When the first-order saddle point on the gas-phase potential energy surface for NH3 + cyclo[CH2SiH2CH2SiH2] → CH3SiH2CH2SiH2NH2 (singlet path; second reactant: a molecular model of a carbosilane ring of two Si; surface modeled: a low-k organosilicate) is calculated with ωB97X-D3(BJ), the bond-forming Si···N distance is 1.90 angstrom and the Si–N Mayer bond order (forming bond) is 0.70.

We ran r2SCAN meta-GGA on interstitial iron in B4C in Cm, no. 8 (remark: this charge state isn't settled) and found that its closest iron–boron distance, charge state +2 is 2.02 angstrom.

When As on W's site in 2H-WSe2 in P63/mmc is calculated with r2SCAN+rVV10, the arsenic Bader net charge at a total defect charge of 0 is 0.43 e and the arsenic Bader net charge at a total defect charge of -1 is 0.43 e.

We ran harmonic transition-state theory on r2SCAN+rVV10//rev-vdW-DF2 on splitting of chemisorbed C2H5 into adsorbed C2H4 and a hydrogen adatom on Si-terminated WSi2(112) with the tetragonal structure (remark: the same calculation in rev-vdW-DF2 missed its lab check on barriers) and found that its log10 kf(200 °C) in s⁻¹ is -7.0, its log10 kf(300 °C) in s⁻¹ is -3.5, its log10 kf(400 °C) in s⁻¹ is -1.1 and its 300 °C reverse rate constant per site at unit coverages, log10(k/s⁻¹) is -2.1.

We ran scalar-relativistic ωB97M-V on a two-atom system of uncharged Al and Co in free space (lowest electronic state found, head-on collision, vs. center-of-mass energy) (remark: not checked against measurements) and found that its r_min(E = 1000 eV) is 0.4422 angstrom and its r_min(E = 3000 eV) is 0.2927 angstrom.

When an isolated pair of neutral H and Os atoms (lowest electronic state found, the interaction energy over the bare nuclei's repulsion) is calculated with scalar-relativistic r2SCAN (remark: not checked against measurements; lacks spin-orbit coupling, which matters here), the interatomic screening function at 0.45 Å separation is 0.0738, the interatomic screening function at 0.5 Å separation is 0.0600, the interatomic screening function at 0.6 Å separation is 0.0397, the interatomic screening function at 0.7 Å separation is 0.0262, the interatomic screening function at 0.8 Å separation is 0.0169 and the interatomic screening function at 0.9 Å separation is 0.0103.

When an additional O atom in a-WSi2 (zero-point energy omitted, average of the model structures) is calculated with RPBE on rescaled r2SCAN geometries (remark: not checked against measurements; the glass itself settled at a site, which makes this unsure; for H in metallic glasses such barriers are mostly above the measured ones; a learned potential made the glass), the Ea,diff is 2.25 eV.

When the reaction SiCl2(g) + Cl* → SiCl3* (insertion in a surface bond) at a surface Si atom on Cl-terminated Si(001)-(2×1) under +3.0% biaxial strain (A = 2.51 nm² per surface cell) is calculated with HSE06-D3(BJ)//r2SCAN+rVV10 (remark: not checked against measurements), the adsorption energy before reaction (negative if bound) is -0.36 eV and the energy of reaction, from isolated reactants to product is -1.92 eV.

We ran scalar-relativistic ωB97M-V on a two-atom system of uncharged I and Lu in free space (lowest-energy electronic solution found, vs. two non-interacting atoms) (remark: not checked against measurements) and found that its interaction energy at a separation of 0.4 Å is 8217.1 eV, its interaction energy at a separation of 0.45 Å is 5647.5 eV, its interaction energy at a separation of 0.5 Å is 4007.2 eV, its interaction energy at a separation of 0.6 Å is 2173.1 eV, its interaction energy at a separation of 0.7 Å is 1240.3 eV and its interaction energy at a separation of 0.8 Å is 732.3 eV.

When Co(CO)3 + SiH2Cl2 → CoH(SiHCl2)(CO)3 (gas phase, oxidative addition) is calculated with ωB97X-D3(BJ), the first reactant's Hirshfeld charge on cobalt is 0.06 e, the R_Si–H (reacting bond in reactant 2) is 1.47 angstrom, the Mayer's bond order for the reacting silicon-hydrogen bond in the second-listed reactant is 0.94 and the Hirshfeld partial charge on the Si atom of the second reactant is 0.35 e.

When the reaction Ru(acac)2(CO)2* + O* → Ru(acac)2(CO)* + CO2* on Ru(0001) (acac: acetylacetonate) is calculated with RPBE//rev-vdW-DF2 (remark: only an estimate, as no saddle converged), the transition-state energy relative to the separately adsorbed reactants is 1.31 eV.

When an F atom (bonded to Al of the surface) of reacted CF (split into C (on Al and Ni) and F (on Al)) on bare, unpassivated (110) NiAl (surface coverage 1.08 nm⁻²) is calculated with r2SCAN+rVV10 (remark: other products may be lower), the r(F_ads–Al_surf) is 1.67 angstrom and the Δz above the uppermost heavy atom of the adsorbate-free surface is 2.1 angstrom.

We ran B3LYP-D4/C-PCM on aqueous-phase Si–N bond breaking by HF in silicon nitride modeled by the Si(NH2)2F-NHSiH3 cluster (extra explicit waters: 3, etchant: 1 M, mechanism: associative) (remark: this method missed its lab check; probably overstates the barrier, as another protonated group would leave first; another path, with a much lower barrier, may be taken instead; ωB97M-V's Si-N barriers are far below those from measured etch rates) and found that its Gibbs free energy increase at 25 °C between the two points that define the ωB97M-V barrier is 58.5 kJ/mol.

We ran ωB97X-D3(BJ) on gaseous HfCl2Br2 (name: dibromodichlorohafnium) and found that its ZPE correction is 0.111 eV, its lowest vibrational frequency in the harmonic approximation is 67 cm⁻¹ and its maximum harmonic wavenumber ν̃_max is 404 cm⁻¹.

We ran r2SCAN+rVV10 on the reaction Hf(NEtMe)4 → Hf(NEtMe)3* + NEtMe* (Hf(NEtMe)4 = tetrakis(ethylmethylamido)hafnium) at a full inhibitor layer of ethanol (bound by EtOH → C2H5O* + ½ H2; 6.7 per nm²), less one molecule per cell, on bare tungsten(110) (A = 1.48 nm² per cell) (remark: not checked against measurements; a product has no bond to the surface, and might desorb; the reference layer relaxed to a lower form) and found that its ΔE_rxn (separated reactants → adsorbed products) is 1.44 eV.

We ran detailed balance with unit sticking on rev-vdW-DF2 on the ring species CH2CH2CH2CH2CH2CH2 adsorbed on hexagonal-phase MoSi2(10-11) with Si as the outermost layer (remark: this method missed its lab check on binding energies) and found that its base-10 logarithm of the desorption rate constant in s⁻¹ at 200 °C is 10.6, its base-10 logarithm of the desorption rate constant in s⁻¹ at 300 °C is 11.3 and its base-10 logarithm of the desorption rate constant in s⁻¹ at 400 °C is 11.8.